Q: What does DFT-r2SCAN give for Ba₃Ni₂Al₂ (space group Pbcm, No. 57)?
A: The per-atom electron population of the occupied Ba(5p) states is 5.9, the barycentre of the filled part of the Ba 5p band referenced to the Fermi energy is -13.91 eV, the per-atom electron population of the occupied Ni(3d) states is 9.0, the barycentre of the filled part of the Ni 3d band referenced to the Fermi energy is -1.45 eV, the per-atom electron population of the occupied Al(3p) states is 2.9 and the barycentre of the filled part of the Al 3p band referenced to the Fermi energy is -1.51 eV.

Task: estimate the r²SCAN+rVV10 result for C20H30Cl2O2P2Pt (space group P-1).
Answer: per-atom electron population of the occupied P(3p) states 2.3, phosphorus 3p band centre (filled states only, valence band top at zero) -4.46 eV, per-atom electron population of the occupied O(2p) states 4.9, oxygen 2p band centre (filled states only, valence band top at zero) -4.77 eV, per-atom electron population of the occupied Cl(3p) states 5.4 and chlorine 3p band centre (filled states only, valence band top at zero) -2.48 eV

Task: estimate the DFT-r2SCAN result for Sr₃GaRhO₆ (space group R-3c, No. 167).
Answer: per-atom electron population of the occupied Ga(4s) states 0.6, gallium 4s band centre (filled states only, valence band top at zero) -6.21 eV, per-atom electron population of the occupied Ga(4p) states 0.8, gallium 4p band centre (filled states only, valence band top at zero) -4.18 eV, per-atom electron population of the occupied Rh(4d) states 7.3 and rhodium 4d band centre (filled states only, valence band top at zero) -2.30 eV

Q: What does DFT-r2SCAN give for Ca3PbTi4O12 (space group Pm)?
A: The per-atom electron population of the occupied O(2p) states is 5.0 and the oxygen 2p band centre (filled states only, valence band top at zero) is -2.78 eV.

Q: What does r²SCAN+rVV10 give for Cs₃La₂PuTe₆ (space group C2/m, No. 12)?
A: The per-atom electron population of the occupied Cs(5p) states is 6.0, the cesium 5p band centre (filled states only, valence band top at zero) is -8.70 eV, the per-atom electron population of the occupied La(5d) states is 1.8, the per-atom electron population of the occupied La(4f) states is 0.2, the lanthanum 4f band centre (filled states only, valence band top at zero) is -1.08 eV and the per-atom electron population of the occupied Pu(6d) states is 2.1.

Task: estimate the r²SCAN+rVV10 result for Y₅PTe₅ (space group C2/m, No. 12).
Answer: per-atom electron population of the occupied Y(4d) states 2.1, per-atom electron population of the occupied P(3p) states 4.0, barycentre of the filled part of the P 3p band referenced to the Fermi energy -3.36 eV, per-atom electron population of the occupied Te(5s) states 1.7, barycentre of the filled part of the Te 5s band referenced to the Fermi energy -12.07 eV and per-atom electron population of the occupied Te(5p) states 4.6

Q: What does r²SCAN+rVV10 give for CsRbKH3 (space group P21/m)?
A: The per-atom electron population of the occupied H(1s) states is 1.6 and the hydrogen 1s band centre (filled states only, valence band top at zero) is -0.47 eV.

Q: What does DFT-r2SCAN give for CaScInGa (space group P4mm)?
A: The per-atom electron population of the occupied Sc(3d) states is 1.9, the barycentre of the filled part of the Sc 3d band referenced to the Fermi energy is -1.78 eV, the per-atom electron population of the occupied In(5s) states is 1.3, the barycentre of the filled part of the In 5s band referenced to the Fermi energy is -5.65 eV, the per-atom electron population of the occupied In(5p) states is 2.6 and the barycentre of the filled part of the In 5p band referenced to the Fermi energy is -2.22 eV.

Q: What does DFT-r2SCAN give for ZrNiIrIn (space group F-43m, No. 216)?
A: The per-atom electron population of the occupied In(5s) states is 1.1, the barycentre of the filled part of the In 5s band referenced to the Fermi energy is -7.05 eV, the per-atom electron population of the occupied In(5p) states is 2.5 and the barycentre of the filled part of the In 5p band referenced to the Fermi energy is -3.70 eV.

Q: What does DFT-r2SCAN give for Cu₆MnCm₄S₁₀ (space group P-1, No. 2)?
A: The per-atom electron population of the occupied Cu(3d) states is 9.7, the copper 3d band centre (filled states only, valence band top at zero) is -2.14 eV, the per-atom electron population of the occupied Mn(3d) states is 5.3, the manganese 3d band centre (filled states only, valence band top at zero) is -3.08 eV, the number of electrons in occupied 6d states per curium atom is 2.0 and the number of electrons in occupied 5f states per curium atom is 7.2.

Q: What does DFT-r2SCAN give for KAmHP3O10 (space group P-1)?
A: The per-atom electron population of the occupied H(1s) states is 0.3, the hydrogen 1s band centre (filled states only, valence band top at zero) is -8.91 eV, the per-atom electron population of the occupied P(3p) states is 1.0, the phosphorus 3p band centre (filled states only, valence band top at zero) is -6.88 eV, the per-atom electron population of the occupied O(2p) states is 4.9 and the oxygen 2p band centre (filled states only, valence band top at zero) is -4.58 eV.

Q: What does r²SCAN+U give for Sr3CaFe4O12 (space group Amm2)?
A: The per-atom electron population of the occupied Fe(3d) states is 5.6, the barycentre of the filled part of the Fe 3d band referenced to the Fermi energy is -6.10 eV, the per-atom electron population of the occupied O(2p) states is 5.1 and the barycentre of the filled part of the O 2p band referenced to the Fermi energy is -2.69 eV.

Q: What does DFT-r2SCAN give for MgZn (space group Pnma)?
A: The per-atom electron population of the occupied Zn(3d) states is 10 and the barycentre of the filled part of the Zn 3d band referenced to the Fermi energy is -7.71 eV.

Q: What does DFT-r2SCAN give for LaNiRhGaSb (space group P4/nmm, No. 129)?
A: The per-atom electron population of the occupied La(5d) states is 2.3, the barycentre of the filled part of the La 5d band referenced to the Fermi energy is -2.50 eV, the per-atom electron population of the occupied La(4f) states is 0.2, the barycentre of the filled part of the La 4f band referenced to the Fermi energy is -1.82 eV, the per-atom electron population of the occupied Ni(3d) states is 8.9 and the barycentre of the filled part of the Ni 3d band referenced to the Fermi energy is -1.79 eV.

Task: estimate the DFT-r2SCAN result for NiCu4 (space group R-3m).
Answer: per-atom electron population of the occupied Ni(3d) states 8.9, barycentre of the filled part of the Ni 3d band referenced to the Fermi energy -1.73 eV, per-atom electron population of the occupied Cu(3d) states 9.8 and barycentre of the filled part of the Cu 3d band referenced to the Fermi energy -3.03 eV

Task: estimate the DFT-r2SCAN result for CaLa₃Ge₂ (space group Pmc2₁, No. 26).
Answer: per-atom electron population of the occupied La(5d) states 2.2, barycentre of the filled part of the La 5d band referenced to the Fermi energy -1.61 eV, per-atom electron population of the occupied La(4f) states 0.1, barycentre of the filled part of the La 4f band referenced to the Fermi energy -1.17 eV, per-atom electron population of the occupied Ge(4s) states 1.4 and barycentre of the filled part of the Ge 4s band referenced to the Fermi energy -7.94 eV

Q: What does DFT-r2SCAN give for MgMnPt4Al2 (space group R-3m)?
A: The per-atom electron population of the occupied Mn(3d) states is 5.5, the barycentre of the filled part of the Mn 3d band referenced to the Fermi energy is -3.35 eV, the per-atom electron population of the occupied Pt(5d) states is 9.2, the barycentre of the filled part of the Pt 5d band referenced to the Fermi energy is -3.96 eV, the per-atom electron population of the occupied Al(3p) states is 2.5 and the barycentre of the filled part of the Al 3p band referenced to the Fermi energy is -4.56 eV.

Q: What does DFT-r2SCAN give for Ba₃ZnSn₃ (space group C2/m, No. 12)?
A: The per-atom electron population of the occupied Sn(5p) states is 3.7 and the barycentre of the filled part of the Sn 5p band referenced to the Fermi energy is -1.95 eV.

Task: estimate the DFT-r2SCAN result for Cs2RuTe3O12 (space group R-3m).
Answer: per-atom electron population of the occupied Cs(5p) states 6.0, cesium 5p band centre (filled states only, valence band top at zero) -7.03 eV, per-atom electron population of the occupied Ru(4d) states 5.7, ruthenium 4d band centre (filled states only, valence band top at zero) -3.54 eV, per-atom electron population of the occupied Te(5s) states 0.7 and tellurium 5s band centre (filled states only, valence band top at zero) -11.15 eV

Task: estimate the DFT-r2SCAN result for Cs2Ti5O11 (space group C2/m).
Answer: per-atom electron population of the occupied Cs(5p) states 5.9, cesium 5p band centre (filled states only, valence band top at zero) -6.35 eV, per-atom electron population of the occupied Ti(3d) states 2.0, titanium 3d band centre (filled states only, valence band top at zero) -2.68 eV, per-atom electron population of the occupied O(2p) states 4.9 and oxygen 2p band centre (filled states only, valence band top at zero) -1.94 eV

Q: What does DFT-r2SCAN give for LiAgIrF6 (space group C2/c)?
A: The per-atom electron population of the occupied Ag(4d) states is 9.9, the silver 4d band centre (filled states only, valence band top at zero) is -1.40 eV, the per-atom electron population of the occupied Ir(5d) states is 6.5, the iridium 5d band centre (filled states only, valence band top at zero) is -3.42 eV, the per-atom electron population of the occupied F(2p) states is 5.6 and the fluorine 2p band centre (filled states only, valence band top at zero) is -5.08 eV.

Q: What does DFT-r2SCAN give for SrLaGaO₄ (space group I4mm, No. 107)?
A: The per-atom electron population of the occupied Ga(4p) states is 0.7, the gallium 4p band centre (filled states only, valence band top at zero) is -3.25 eV, the per-atom electron population of the occupied O(2p) states is 5.0 and the oxygen 2p band centre (filled states only, valence band top at zero) is -1.46 eV.

Q: What does DFT-r2SCAN give for ZnIn₂Ga₉ (space group P4/mmm, No. 123)?
A: The per-atom electron population of the occupied Zn(3d) states is 9.9, the barycentre of the filled part of the Zn 3d band referenced to the Fermi energy is -7.89 eV, the per-atom electron population of the occupied In(5s) states is 1.2, the barycentre of the filled part of the In 5s band referenced to the Fermi energy is -4.45 eV, the per-atom electron population of the occupied In(5p) states is 1.6 and the barycentre of the filled part of the In 5p band referenced to the Fermi energy is -3.82 eV.

Task: estimate the r²SCAN+U result for Ba₂VO(PO₄)₂ (space group C2/c, No. 15).
Answer: per-atom electron population of the occupied Ba(5p) states 5.9, barium 5p band centre (filled states only, valence band top at zero) -11.41 eV, per-atom electron population of the occupied V(3d) states 3.0, vanadium 3d band centre (filled states only, valence band top at zero) -3.40 eV, per-atom electron population of the occupied P(3p) states 1.0 and phosphorus 3p band centre (filled states only, valence band top at zero) -5.98 eV